At the TASK on r²SCAN+rVV10 geometries level, a shorted capacitor of polar (Pca21) Hf0.5Zr0.5O2 (001) between RuAl(110) electrodes (8 cation planes thick, ordered alloy, CsCl-type RuAl strained to fit the film, abrupt single-domain model, polarization counted from cubic fluorite, with 1/2 N added for each outermost cation at its top interface, polarized away from the top interface) (remark: not checked against measurements) shows an out-of-plane electric field E_z inside the film (negative if antiparallel to P) of -0.4 MV/cm.
According to LAK on r²SCAN geometries, cubic SrTiO3 (Pm-3m) doped with Ce on 3.7% of the Ti sites (6.2×10²⁰ cm⁻³) (periodic array of neutral dopants, at the undoped r2SCAN lattice, no spin-orbit coupling) (remark: not checked against measurements; forms that distort the whole host were lower) has a number of free carriers per dopant atom in the host bands of 0.00.